Computed values

crystal & case & theory & remark & result \\
\hline
amorphous In-Ga oxide (In:Ga = 1:1) & O atom (bonded to 1 In and 2 Ga; 2.58 Å from the defect) at an O vacancy (charge +2; the missing O was bonded to 3 Ga; nearest metals Ga at 2.2 Å, Ga at 2.2 Å, Ga at 2.8 Å, Ga at 2.9 Å and Ga at 3.5 Å) & HSE06 on r2SCAN geometries & such values missed their lab check; a learned potential made the glass & nuclear quadrupole coupling constant C_Q of ¹⁷O 5.73 MHz \\
reaction SiO* → O* + Si* on Si-terminated Mo3Si(110) precovered with 17.7 Si per nm² & 1.35 nm² surface supercell & RPBE//rev-vdW-DF2 & the barrier may be too high, as the path starts above the reactants' lowest state; the search may have missed a lower arrangement of the layer & transition-state energy relative to the gas-phase reactant -1.17 eV; transition-state energy relative to that on the clean surface, both referenced to the gas phase 0.07 eV \\
2H-MoSe2 (P63/mmc) with S on 6.25% of the Se sites (2.0×10²¹ cm⁻³) & bulk layered crystal, periodic array of neutral dopants, at the undoped r2SCAN+rVV10 lattice, no spin-orbit coupling & LAK on r2SCAN+rVV10 geometries & not checked against measurements & doping-induced shift of the lowest level of the split conduction band edge 0.006 eV; spectral weight of the lowest sublevel of the split CBM 87 %; ΔE of the second-lowest split CBM level (doped minus undoped) 0.062 eV; spectral weight of the second-lowest level of the split conduction band edge 8 % \\
layered hexagonal AlN co-doped with 8.33 cat% Zn and 8.33 cat% Hf, held flat & -2% biaxial strain relative to the wurtzite phase's (0001) plane, one Al40Zn4Hf4N48 SQS cell & r2SCAN+rVV10 & - & N effective coordination number 3.2; mean bond length around N 1.805 Å \\
gaseous InCl2(NEtMe) & name: dichloro(ethylmethylamido)indium & CCSD(T)//ωB97X-D3(BJ) & not checked against measurements; the ion is at best metastable & adiabatic ionisation energy 8.06 eV \\
cubic diamond (C) & Se substitutional, μ_tot(q = -1) = 1 μB, μ_tot(q = -2) = 0 μB, q = -1 in a metastable atomic configuration & HSE06 hybrid DFT & such values missed their lab check & E(q = -1, R_eq of q = -2) − E(q = -1, R_eq of q = -1) 0.65 eV; Huang–Rhys factor in charge state -1, starting from the geometry of charge state -2 12; ħω_eff, charge state q = -1, along the -1/-2 configuration coordinate 55 meV; E(q = -2, R_eq of q = -1) − E(q = -2, R_eq of q = -2) 0.69 eV; Huang–Rhys factor in charge state -2, starting from the geometry of charge state -1 13; ħω_eff, charge state q = -2, along the -1/-2 configuration coordinate 53 meV \\
α-cristobalite SiO2(101) with 4.9 single silanols per nm² & band of the bend of OH bonded to Si (mixed with the Si-O stretch of OH bonded to Si; motion of the slab's own bonds; the 3rd highest in wavenumber of 3 such; 2 modes per cell) at the reacting site before the step Hf-O-H* + HfCl4 → Hf-O-HfCl3* + HCl (earlier: HfCl4 binds at O-H and loses Cl as HCl, then H2O replaces the grafted group's Cl with OH, releasing HCl (three times)), 1.6 nm² cell & r2SCAN+rVV10 & - & relative contribution of the named vibration to the band 52 % \\
aqueous Si–N cleavage of the Si(NH2)3-NH2 cluster model of SiN_x with water as the reactant and H3PO4 as the promoter & associative pathway, 3 additional explicit waters, etchant concentration 1 mol/L & DLPNO-CCSD(T)/CBS//B3LYP-D4 plus ωB97M-V/SMD solvation & this method missed its lab check; ωB97M-V's Si-N barriers are far below those from measured etch rates & largest free energy barrier at 25 °C measured from the reactants or any preceding minimum 45.2 kJ/mol; per-bond log10 TST rate (rate in s⁻¹) for 1 M etchant at T = 25 °C 4.9 \\
Ru(10-10) (clean surface) & ordered monolayer of the carboxylic acid C9H18O2 (R-COOH → RCOO* + ½ H2, R = octyl), molecules packed at 3.49 per nm², 2 to a cell & optB88-vdW on rev-vdW-DF2 geometries & not checked against measurements & reaction energy per molecule relative to the uncoated surface and gas-phase molecules (negative = favorable) -2.71 eV \\
aminated monoclinic HfO2(001), with 3.8 bridging NH2 and 3.8 bridging OH per nm² & band of the rock of NH2 bonded to two Hf (2 modes per cell) at the reacting site after the step N-H* + HfCl4 → N-HfCl3* + HCl, 1.1 nm² cell & r2SCAN+rVV10 & the product may have lower forms; less sure, as it couples to atoms that were held & relative contribution of the named vibration to the band 73 % \\
polar orthorhombic (Pca21) HfO2 with La on 6.25% of the cation sites and W on 3.12% of the cation sites & zero pressure, one Hf29La2WO64 SQS & r2SCAN+rVV10 & - & tr(ε^S)/3 (static, relative) 23.1; static dielectric constant for E ∥ a (long axis), clamped cell 20.2; ε_b at fixed strain (static) 25.5; low-frequency dielectric constant along [001], the polar axis, at constant strain 23.5 \\
a-InGaO (In:Ga = 1:2) & O atom (neighbours Ga at 1.86 Å (which has 4 O), Ga at 1.88 Å (4 O), In at 2.10 Å (6 O); 2.23 Å from the defect) at an O vacancy (charge 0; the missing O was bonded to 3 In and 1 Ga; nearest metals In at 1.7 Å, Ga at 2.1 Å, In at 2.3 Å, In at 2.4 Å and Ga at 3.0 Å) & r2SCAN with a full core hole & such values missed their lab check; a learned potential made the glass & E_onset(with defect) − E_onset(without defect) for the same atom's O K-edge absorption -0.24 eV; shift of the intensity-weighted mean energy of the O K-edge absorption vs. the same atom with the defect absent 0.00 eV \\